Calculations on BaSrWMoO₈ in I4̄ with r2SCANh yield a calculated band-gap energy of 5.44 eV. With mBEEF, we obtain for rock salt SrS in Fm3̄m a calculated band-gap energy of 3.35 eV. Measurements on SrS (Fm-3m) find a band gap of 4.3 eV (face-centred cubic). With optB86b-vdW, we obtain for ordered RuGe₀.₂₅Si₀.₇₅ in R3 (pressurized to 8 GPa) a calculated band-gap energy of 0.18 eV. Calculations on Mn₂N in P6₃/mmc (pressurized to 4 GPa) with DFT-HSE06 yield a calculated band-gap energy of 0.00 eV. With DFT-PBEsol, we obtain for Pb₄HgS₅ in R3̄m a calculated band-gap energy of 0.41 eV. Calculations on Hf₈Fe₃Ni in P422 with DFT-PBEsol yield a calculated band-gap energy of 0.00 eV. Calculations on PbCdSnSe₃ in P3m1 (in the PbCdSnS₃ lattice) with MVS (remark: doubtful: so small a gap may close between the k-points) yield a calculated band-gap energy of 0.08 eV. With DFT-r2SCAN, we obtain for MgZn₃S₂Se₂ in R3m (+1% axial strain along [0001] at fixed cross-section) a calculated band-gap energy of 2.01 eV.